First-principles data

HSE06 on HSE06+D3(BJ) geometries run on amorphous HfO2 film on a monolayer of MoS2, Mo atom (bonded to 5 S at 2.36 to 2.39 Å; 2.4 Å from the defect's centre; 3.0 Å into the monolayer MoS2 from the other interface) at an S vacancy (charge 0; 1.5 Å into the monolayer MoS2 from the interface) in a stack (remark: one small model of the interface) finished: q_IAO(Mo) in the ground state = 0.37 e